Calculated properties

1. clean Ta-terminated θ-TaN(0001), ordered monolayer of the amine C10H6F17N (R-NH2 → RNH2*, R = 1H,1H,2H,2H-perfluorodecyl), 2.69 molecules per nm², 1 per cell: rev-vdW-DF2 (remark: this kind of calculation missed its lab check) d_SAM (top uncoated-surface atom to top adsorbate atom, excl. H) 11.7 Å
2. bare monoclinic ZrO2(001), ordered monolayer of the carboxylic acid C13H26O2 (R-COOH → RCOO* + H*, R = dodecyl, H* on a surface anion), 2.48 molecules per nm², 2 per cell: rev-vdW-DF2 (remark: this kind of calculation missed its lab check; includes a rearrangement of the surface) d_SAM (top uncoated-surface atom to top adsorbate atom, excl. H) 8.4 Å
3. bare TiN(100), ordered monolayer of the sulfonic acid C4H10O3S (R-SO3H → RSO3* + ½ H2, R = butyl), 3.74 molecules per nm², 1 per cell: rev-vdW-DF2 (remark: this kind of calculation missed its lab check) d_SAM (top uncoated-surface atom to top adsorbate atom, excl. H) 6.5 Å
4. Si(111), with one OH on each top Si atom, ordered monolayer of the aminosilane C22H49NSi (O-H* + R-SiMe2(NMe2) → O-SiMe2R* + HNMe2, R = octadecyl), 2.61 molecules per nm², 1 per cell: rev-vdW-DF2 (remark: this kind of calculation missed its lab check) d_SAM (top uncoated-surface atom to top adsorbate atom, excl. H) 13.4 Å